Simulation summary

| crystal | space group | method | Debye temperature (elastic) [K] |
|---|---|---|---|
| Cd$_{5}$SSe$_{4}$ | C2/m | PET-MAD-S 1.6 (machine-learned potential) | 254.9 |
| Mo$_{6}$CuPt | Pm$\bar{3}$ | r²SCAN | 409.1 |
| Ti$_{2}$Zn$_{5}$Si | Pbam | r²SCAN | 471.7 |
| CaMg$_{2}$CdTe$_{3}$Se | Immm | PET-MAD-S 1.6 (machine-learned potential) | 259.1 |
| RbBeI3 | C2/m | PBEsol | 105.3 |
| Rb$_{2}$GeClBr$_{3}$ | Immm | PBEsol | 157.6 |
| SrCaAg | I4mm | optPBE-vdW | 178.3 |
| Sn$_{6}$CuAg$_{5}$ | R$\bar{3}$ | PET-MAD-S 1.6 (machine-learned potential) | 143.6 |
| Sc$_{4}$BiTe$_{3}$ | Cmmm | HSE06 | 261.9 |
| Hg$_{2}$Zn$_{3}$S$_{4}$Se | I$\bar{4}$m2 | PBEsol | 239.0 |
| InSb$_{3}$Se$_{6}$ | P2$_{1}$/m | PBEsol | 190.4 |
| Co$_{6}$CuAg | Pmm2 | SevenNet-0 (machine-learned potential) | 367.8 |